{"formula": "tetragonal In5P3Bi2(100) surface", "sg": "I-4m2, No. 119", "case": "thickness t = 8.8 Å", "xc": "DFT (r2SCAN)", "remark": "doubtful: it includes the strain energy of another functional's geometry", "surface energy σ [J/m²]": 0.44}
{"formula": "cubic Cu2Ni(111) surface", "sg": "Fm-3m, No. 225", "case": "thickness t = 12.7 Å", "xc": "DFT (PBE)", "calculated electronic band gap [eV]": 0.00}
{"formula": "α-GeTe", "sg": "R3m", "case": "(11-20) surface, 12.7 Å film", "xc": "DFT (LDA)", "conduction band minimum below the vacuum level [eV]": 4.24, "experimental value": "GeTe (R3m): electron affinity = 4.2 eV (2e+20 carriers per cm³, from Al-Al2O3-GeTe junction, tunnelling)"}
{"formula": "orthorhombic La4N2Se3(100) surface", "sg": "Pnnm, No. 58", "case": "thickness t = 10.8 Å", "xc": "HSEsol", "calculated lowest direct bandgap [eV]": 1.638}
{"formula": "trigonal ordered Cd0.5Zn0.5S0.5Se0.5", "sg": "P3m1, No. 156", "case": "P_{Se} (next to 1 Cd and 3 Zn), 1/8 substitution", "xc": "DFT (LDA)", "substitutional energy [eV]": 1.71}
{"formula": "Ba4Ge2Se4Te3S", "sg": "Pm", "xc": "DFT (PBEsol)", "calculated electronic band gap [eV]": 0.90}
{"formula": "trigonal Si2CGe", "sg": "P3m1, No. 156", "xc": "DFT (PBEsol)", "electronic density of states near the Fermi level (within about 0.4 eV) [states/eV per atom]": 0.229}
{"formula": "SnAuLi", "case": "(10-10) film, ~8 Å thick", "xc": "RPBE", "electronic density of states near the Fermi level (within about 0.2 eV) [states/eV per atom]": 0.306}